P-doped 2H-MoSe2 (P63/mmc) with 1.56% of Se sites substituted (5.0×10²⁰ cm⁻³) (bulk layered crystal, periodic array of neutral dopants, at the undoped r2SCAN+rVV10 lattice, no spin-orbit coupling) was studied in r²SCAN on r²SCAN+rVV10 geometries (remark: the same calculation in HSE06 missed its lab check; the sampled k-points may miss some valleys), where its optical effective mass of the undoped host with the same number of holes in a jellium background equals 1.00 m0 and its unscreened plasma frequency ħω_p (undoped host, same hole density, compensating jellium) equals 0.834 eV.

crystalline silicon (Fd-3m) with 3.9×10²⁰ cm⁻³ of tellurium impurities occupying 0.781% of the lattice sites (periodic array of neutral dopants, at the undoped r2SCAN lattice, no spin-orbit coupling) was studied in r2SCAN (remark: the same calculation in HSE06 missed its lab check), where its optical mass for the same number of electrons added to the frozen bands of the undoped host equals 0.362 m0 and its rigid-band unscreened plasma energy of the pristine host at equal electron density equals 1.72 eV.

Cl-doped 2H-WS2 (P63/mmc) with 1.56% of S sites substituted (5.7×10²⁰ cm⁻³) (bulk layered crystal, periodic array of neutral dopants, at the undoped r2SCAN+rVV10 lattice, no spin-orbit coupling) was studied in r²SCAN on r²SCAN+rVV10 geometries (remark: the same calculation in HSE06 missed its lab check; the sampled k-points may miss some valleys), where its Drude effective mass of the pure host with as many conduction electrons on a homogeneous positive background equals 0.602 m0 and its bare plasma energy of the jellium-doped host at the same electron density equals 1.15 eV.

Within TASK on r²SCAN+rVV10 geometries, P-doped 2H-WSe2 (P63/mmc) with 1.56% of Se sites substituted (5.0×10²⁰ cm⁻³) (bulk layered crystal, periodic array of neutral dopants, at the undoped r2SCAN+rVV10 lattice, no spin-orbit coupling) (remark: the same calculation in HSE06 missed its lab check) is found to have an optical mass m_opt of the pristine host in the rigid-band approximation (RBA) at equivalent hole doping of 0.836 m0 and an unscreened plasmon energy of the undoped host at matched hole density in the rigid-band approximation (RBA) of 0.912 eV.